Simulation summary

r2SCAN+D3(BJ)+SOC predicts that the (100) surface of Zr4RhGa (space group I422) (13.3 Å film) (remark: doubtful: it includes the strain energy of another functional's geometry) has a surface energy of 2.26 J m⁻².
PBEsol predicts that the (010) surface of Mn5Ga6 (space group Immm) (9.2 Å film) has a surface energy of 1.92 J m⁻².
PBEsol predicts that the (11-20) surface of MgHf2C (space group R3m) (4.9 Å film) has a surface energy of 2.15 J m⁻².
PBEsol gives a (001)-oriented surface of FeCoNi (space group #62) (7.4 Å slab) a surface energy of 2.72 J m⁻².
r2SCAN+SOC predicts that a (110)-oriented surface of WMo9 (space group #123) (8.9 Å slab) (remark: doubtful: it includes the strain energy of another functional's geometry) has a surface energy of 3.09 J m⁻².
PBEsol predicts that a (11-20)-oriented surface of V4GaGeC2 (space group #187) (7.3 Å slab) has a surface energy of 2.87 J m⁻².
PBEsol gives a (11-20)-oriented surface of Ni3Ag3Sn2 (space group #166) (6.5 Å slab) a surface energy of 1.12 J m⁻².
r2SCAN gives a (11-20)-oriented surface of MnMoP2 (space group #194) (6.4 Å slab) (remark: doubtful: the cell isn't fully relaxed) a surface energy of 1.89 J m⁻².
HSE06 predicts that the (110) surface of SrNiAl2 (space group Cmcm) (7.7 Å film) (remark: doubtful: it includes the strain energy of another functional's geometry) has a surface energy of 1.06 J m⁻².
r2SCAN predicts that a (010)-oriented surface of BiVO4 (space group #60) (11.9 Å slab) has a surface energy of 0.33 J m⁻².
PBEsol predicts that a (110)-oriented surface of CaMgLa2 (space group #99) (5.2 Å slab) has a surface energy of 0.71 J m⁻².
HSE06 predicts that a (110)-oriented surface of Ta4W3Mo4 (space group #12) (4.4 Å slab) (remark: doubtful: it includes the strain energy of another functional's geometry) has a surface energy of 3.22 J m⁻².
r2SCAN gives the (110) surface of VPd2Zn (space group P4/mmm) (3.9 Å film) a surface energy of 1.90 J m⁻².
PBEsol predicts that the (0001) surface of MgCoO3 (space group R-3) (13.5 Å film) has a surface energy of 0.91 J m⁻².
MACE-MPA-0 (machine-learned potential) gives a (100)-oriented surface of RbKSb2S4 (space group #5) (19.0 Å slab) a surface energy of 0.22 J m⁻².
PBEsol predicts that a (11-20)-oriented surface of GdPtP (space group #187) (10.3 Å slab) has a surface energy of 1.56 J m⁻².